compound, symmetry, theory, formation enthalpy [eV per atom]
ordered Sr0.75Ca0.25S, "P4/mmm, No. 123", MACE-MPA-0 (machine-learned potential), -2.14
As1 Na1 O7 P1 Sc1, "P1, No. 1", MACE-MPA-0 (machine-learned potential), -2.44